## In$_6$As$_5$N (P31m), -1% biaxial strain in the (10-10) plane
CHGNet 0.3.0+D3(BJ) (machine-learned potential) results
mean atomic volume: 25.6 Å³ per atom